{"compound": "Pb3SnCd2S6", "space_group": "P-3m1", "method": "MACE-MPA-0 (machine-learned potential)", "stiffness matrix element C44 [GPa]": 25.51, "isotropic Poisson ratio (VRH)": 0.353, "vL (polycrystal) [km s⁻¹]": 3.571, "polycrystalline shear wave velocity [km s⁻¹]": 1.702, "elastic Debye temperature θD [K]": 196.3}
{"compound": "Fe7Ni2", "space_group": "P-3m1", "method": "DFT (PBEsol)", "stiffness matrix element C44 [GPa]": 67.96, "isotropic Poisson ratio (VRH)": 0.318, "vL (polycrystal) [km s⁻¹]": 5.990, "polycrystalline shear wave velocity [km s⁻¹]": 3.094, "elastic Debye temperature θD [K]": 462.2}
{"compound": "FeIn2SnO6", "space_group": "R3", "method": "SevenNet-l3i5 (machine-learned potential)", "stiffness matrix element C44 [GPa]": 39.54, "isotropic Poisson ratio (VRH)": 0.349, "vL (polycrystal) [km s⁻¹]": 5.468, "polycrystalline shear wave velocity [km s⁻¹]": 2.632, "elastic Debye temperature θD [K]": 377.9}
{"compound": "TiAg2Al", "space_group": "Fm-3m", "method": "AM05", "stiffness matrix element C44 [GPa]": 89.51, "isotropic Poisson ratio (VRH)": 0.362}
{"compound": "Zr4CrMn3", "space_group": "P4/mmm", "method": "PET-OMat-S (machine-learned potential)", "stiffness matrix element C44 [GPa]": 27.43, "isotropic Poisson ratio (VRH)": 0.356, "vL (polycrystal) [km s⁻¹]": 4.888, "polycrystalline shear wave velocity [km s⁻¹]": 2.312, "elastic Debye temperature θD [K]": 303.8}
{"compound": "Pt2Ir3Al5", "space_group": "P4/mmm", "method": "MACE-MPA-0 (machine-learned potential)", "stiffness matrix element C44 [GPa]": 81.80, "isotropic Poisson ratio (VRH)": 0.342, "vL (polycrystal) [km s⁻¹]": 5.247, "polycrystalline shear wave velocity [km s⁻¹]": 2.574, "elastic Debye temperature θD [K]": 355.9}
{"compound": "BaYCo4P4", "space_group": "P4/mmm", "system": "under 3 GPa pressure", "method": "MACE-MPA-0 (machine-learned potential)", "stiffness matrix element C44 [GPa]": 64.46, "isotropic Poisson ratio (VRH)": 0.279, "vL (polycrystal) [km s⁻¹]": 5.379, "polycrystalline shear wave velocity [km s⁻¹]": 2.976, "elastic Debye temperature θD [K]": 395.6}
{"compound": "Ti4FeCo3", "space_group": "P4/mmm", "method": "SevenNet-0 (machine-learned potential)", "stiffness matrix element C44 [GPa]": 45.88, "isotropic Poisson ratio (VRH)": 0.398, "vL (polycrystal) [km s⁻¹]": 5.889, "polycrystalline shear wave velocity [km s⁻¹]": 2.423, "elastic Debye temperature θD [K]": 345.9}
{"compound": "CaSnO3", "space_group": "R-3", "method": "MACE-MPA-0 (machine-learned potential)", "stiffness matrix element C44 [GPa]": 52.20, "isotropic Poisson ratio (VRH)": 0.303, "vL (polycrystal) [km s⁻¹]": 6.290, "polycrystalline shear wave velocity [km s⁻¹]": 3.346, "elastic Debye temperature θD [K]": 463.4, "observed": "CaSnO3 (orthorhombic, Pnma): longitudinal speed of sound = 6.97 km/s (polycrystal), transverse speed of sound = 4.02 km/s (polycrystal)"}
{"compound": "WRhNi2", "space_group": "P4/mmm", "system": "on the lattice of TaRhNi2", "method": "PET-OMat-S (machine-learned potential)", "stiffness matrix element C44 [GPa]": 107.0, "isotropic Poisson ratio (VRH)": 0.353, "vL (polycrystal) [km s⁻¹]": 5.020, "polycrystalline shear wave velocity [km s⁻¹]": 2.391, "elastic Debye temperature θD [K]": 338.8}
{"compound": "Hf3Co8Cu", "space_group": "R3m", "method": "MACE-MPA-0 (machine-learned potential)", "stiffness matrix element C44 [GPa]": 53.30, "isotropic Poisson ratio (VRH)": 0.347, "vL (polycrystal) [km s⁻¹]": 4.762, "polycrystalline shear wave velocity [km s⁻¹]": 2.304, "elastic Debye temperature θD [K]": 326.6}
{"compound": "Ti2Fe2Rh2InAl", "space_group": "P-4m2", "method": "HSE06 hybrid DFT", "stiffness matrix element C44 [GPa]": 146.4, "isotropic Poisson ratio (VRH)": 0.232, "vL (polycrystal) [km s⁻¹]": 6.734, "polycrystalline shear wave velocity [km s⁻¹]": 3.977, "elastic Debye temperature θD [K]": 548.2}